the intermediate in the aqueous oxidation of the Zn-S bond of Zn(OH)(H2O)2-SH (a cluster model of ZnS) by H2O2, 3 further explicit waters, etchant at 1 mol/L, multistep oxidation; at this point: with the bond whole and a new group other than water on the metal
functional: B3LYP-D4/C-PCM
Zn-S bond distance (bond to the leaving group): 2.276 angstrom